Calculated properties

r2SCAN+rVV10 predicts that an As dangling bond (backed by one Al, one Ga and one In) near the interface of Al2O3 on As-terminated In0.5Ga0.5As(001) (1.1 Å into the In0.5Ga0.5As from interface 1, the upper As-terminated (001) face of In0.5Ga0.5As against Al2O3, total charge 0, reaction: among the atoms of As-H + HF, a step that breaks As-H, Al-O and F-H and forms As-As, O-Al, O-Al, Al-O, Al-O and H-H) (remark: one path at one site in one model; a more direct path may be much lower; an end point may not be fully relaxed; may include a change elsewhere in the stack; not checked against measurements) has a transition state (TS) energy with the non-interacting neutral passivated defect and HF gas molecule as the reference of 0.05 eV.